La2Al2I (P63/mmc), neutral La vacancy, 40-atom cell, from the pure elements
functional: r2SCAN+D3(BJ)-ATM
defect formation enthalpy ΔH<sub>f</sub>: 2.97 eV

Mg<sub>4</sub>PbP<sub>2</sub>As<sub>2</sub> (P4/mmm, No. 123), neutral lead-on-arsenic antisite defect (PbAs) (8-fold site), 36 atoms per supercell, pure elements as reference
functional: PBEsol
defect formation enthalpy ΔH<sub>f</sub>: 2.04 eV

cubic aluminum phosphide, neutral hydrogen interstitial defect (H<sub>i</sub>), 54-atom simulation cell, P-rich chemical potentials
functional: r2SCAN
remark: doubtful
defect formation enthalpy ΔH<sub>f</sub>: 2.11 eV

ordered WS<sub>0.5</sub>Se<sub>1.5</sub> (P-6m2, No. 187), neutral selenium-on-sulfur antisite defect (SeS), 36 atoms per supercell, pure elements as reference
functional: PET-MAD-S 1.6+D3(BJ) (machine-learned potential)
defect formation enthalpy ΔH<sub>f</sub>: 0.51 eV

Cu<sub>2</sub>InAlO<sub>4</sub> (P-3m1, No. 164), neutral oxygen vacancy (VO) (next to 3 Al and 1 Cu), 32 atoms per supercell, pure elements as reference
functional: MACE-MPA-0+D3(BJ) (machine-learned potential)
defect formation enthalpy ΔH<sub>f</sub>: 5.59 eV

ordered TiSi<sub>0.75</sub>Ge<sub>0.25</sub> (P2/m, No. 10), neutral germanium-on-silicon antisite defect (GeSi) (site 3 of 3), 32 atoms per supercell, pure elements as reference
functional: PBE
remark: doubtful: it includes the strain energy of another functional's geometry
defect formation enthalpy ΔH<sub>f</sub>: 0.27 eV

iridium, neutral iridium self-interstitial (Ir<sub>i</sub>), 27 atoms per supercell, pure elements as reference
functional: PBEsol
defect formation enthalpy ΔH<sub>f</sub>: 11.74 eV

cadmium hafnate (Cm, No. 8), neutral oxygen vacancy (VO) (site 3 of 6), 30 atoms per supercell, pure elements as reference
functional: r2SCAN+D3(BJ)
remark: doubtful: it includes the strain energy of another functional's geometry
defect formation enthalpy ΔH<sub>f</sub>: 4.95 eV

TiNi<sub>2</sub>AuZn<sub>2</sub> (P4mm, No. 99), neutral boron interstitial defect (B<sub>i</sub>), 24 atoms per supercell, pure elements as reference
functional: PBE
defect formation enthalpy ΔH<sub>f</sub>: 0.31 eV

Al<sub>4</sub>PBi<sub>2</sub>Sb (P3m1, No. 156), neutral phosphorus vacancy (VP), 32 atoms per supercell, pure elements as reference
functional: SCAN
defect formation enthalpy ΔH<sub>f</sub>: 3.35 eV

PtSeTe (P3m1, No. 156), neutral tellurium-on-platinum antisite defect (TePt), 27 atoms per supercell, pure elements as reference
functional: r2SCAN
remark: doubtful: it includes the strain energy of another functional's geometry
defect formation enthalpy ΔH<sub>f</sub>: 2.03 eV

BST50 (Pm, No. 6), neutral oxygen self-interstitial (O<sub>i</sub>), 30 atoms per supercell, pure elements as reference
functional: PBEsol
defect formation enthalpy ΔH<sub>f</sub>: 1.50 eV

TiPdSi<sub>2</sub> (Pmn2<sub>1</sub>, No. 31), neutral titanium-on-silicon antisite defect (TiSi) (next to 4 Pd, 4 Si and 3 Ti), 32 atoms per supercell, pure elements as reference
functional: PBEsol
defect formation enthalpy ΔH<sub>f</sub>: -0.24 eV

TiSiC<sub>2</sub> (P3m1, No. 156), neutral silicon vacancy (VSi) (site 2 of 2), biaxial ε<sub>∥</sub> = -1.5%, (0001) plane in the ordered lattice's basis, cell size 32 atoms, μ<sub>i</sub> at pure-element values
functional: AM05
remark: doubtful: it includes the strain energy of another functional's geometry
defect formation enthalpy ΔH<sub>f</sub>: 6.07 eV

LuAl<sub>3</sub>O<sub>6</sub> (R3, No. 146), neutral aluminum vacancy (VAl) (site 2 of 3), 40 atoms per supercell, pure elements as reference
functional: MACE-MPA-0 (machine-learned potential)
defect formation enthalpy ΔH<sub>f</sub>: 9.62 eV

zinc blende hafnium carbide, neutral hafnium vacancy (VHf), 32-atom simulation cell, Hf-rich chemical potentials
functional: vdW-DF-cx
remark: doubtful: it includes the strain energy of another functional's geometry
defect formation enthalpy ΔH<sub>f</sub>: 8.41 eV

W<sub>2</sub>MoGe<sub>2</sub>Si<sub>4</sub> (Fmm2, No. 42), neutral silicon vacancy (VSi) (next to 2 Ge, 3 Mo, 3 Si and 2 W), 27 atoms per supercell, pure elements as reference
functional: optB86b-vdW
remark: doubtful: it includes the strain energy of another functional's geometry
defect formation enthalpy ΔH<sub>f</sub>: 2.43 eV

Ga<sub>2</sub>AlNAs<sub>2</sub> (Pm, No. 6), neutral aluminum vacancy (VAl) (next to 4 As), 24 atoms per supercell, pure elements as reference
functional: PET-OMat-S (machine-learned potential)
defect formation enthalpy ΔH<sub>f</sub>: 2.50 eV

Zn4ZrP2As2 (P4/mmm), neutral As vacancy (4-fold site), 36-atom cell, from the pure elements
functional: PBE
remark: doubtful: it includes the strain energy of another functional's geometry
defect formation enthalpy ΔH<sub>f</sub>: 2.64 eV

ordered SnS<sub>0.5</sub>Se<sub>1.5</sub> (Pm, No. 6), neutral selenium self-interstitial (Se<sub>i</sub>), 24 atoms per supercell, pure elements as reference
functional: PBE+D3
remark: doubtful: it includes the strain energy of another functional's geometry
defect formation enthalpy ΔH<sub>f</sub>: 1.39 eV

hexagonal GeSb4Te7 (P-3m1), neutral Te vacancy (site 2 of 4), 36-atom cell, from the pure elements
functional: PET-OMAD-S (machine-learned potential)
remark: doubtful: it includes the strain energy of another functional's geometry
defect formation enthalpy ΔH<sub>f</sub>: 1.44 eV

HfSSe (Pm, No. 6), neutral hafnium self-interstitial (Hf<sub>i</sub>), 24 atoms per supercell, pure elements as reference
functional: PET-OMat-S+D3(BJ) (machine-learned potential)
defect formation enthalpy ΔH<sub>f</sub>: -1.49 eV

maldonite (Au<sub>2</sub>Bi), neutral bismuth-on-gold antisite defect (BiAu), 24-atom simulation cell, Bi-rich chemical potentials
functional: PET-OMAD-S (machine-learned potential)
defect formation enthalpy ΔH<sub>f</sub>: 0.66 eV

Ir<sub>3</sub>SnO<sub>8</sub> (P2/m, No. 10), neutral tin-on-iridium antisite defect (SnIr) (site 2 of 2), 24 atoms per supercell, pure elements as reference
functional: PBEsol
defect formation enthalpy ΔH<sub>f</sub>: -1.62 eV

tantalum diarsenide (C2/m, No. 12), neutral arsenic vacancy (VAs) (6-fold site), 36-atom supercell at -0.8% equibiaxial strain parallel to (010), As-rich growth conditions
functional: MACE-MPA-0 (machine-learned potential)
defect formation enthalpy ΔH<sub>f</sub>: 1.99 eV

TiNbN2 (I41/amd), neutral N vacancy, 32-atom cell, from the pure elements
functional: WC
remark: doubtful: it includes the strain energy of another functional's geometry
defect formation enthalpy ΔH<sub>f</sub>: 2.77 eV

rubidium sulfide (Pnma, No. 62), neutral hydrogen interstitial defect (H<sub>i</sub>), 24-atom simulation cell, S-rich chemical potentials
functional: PBEsol
defect formation enthalpy ΔH<sub>f</sub>: 1.56 eV

ordered CoGe<sub>0.25</sub>Si<sub>0.75</sub> (R3, No. 146), neutral cobalt vacancy (VCo) (next to 6 Co, 1 Ge and 6 Si), 32 atoms per supercell, pure elements as reference
functional: MACE-MPA-0+D3(BJ) (machine-learned potential)
defect formation enthalpy ΔH<sub>f</sub>: 1.86 eV

GaAl4As4Sb (R3m), neutral Ga-on-Al antisite (site 3 of 4), 40-atom cell, from the pure elements
functional: PBE
remark: doubtful: it includes the strain energy of another functional's geometry
defect formation enthalpy ΔH<sub>f</sub>: 0.30 eV

PbSi3C3Sn, neutral Si-on-C antisite (site 2 of 3) in a sheet, 32-atom cell, from the pure elements
functional: PBE+D3
remark: doubtful: it includes the strain energy of another functional's geometry
defect formation enthalpy ΔH<sub>f</sub>: 2.60 eV

NiPtF<sub>6</sub> (R-3, No. 148), neutral platinum vacancy (VPt), 32 atoms per supercell, pure elements as reference
functional: LDA
defect formation enthalpy ΔH<sub>f</sub>: 4.90 eV

Ru6Ga5Al (Pmmm), neutral Ga vacancy (site 2 of 3), 24-atom cell, from the pure elements
functional: PBE
defect formation enthalpy ΔH<sub>f</sub>: 3.11 eV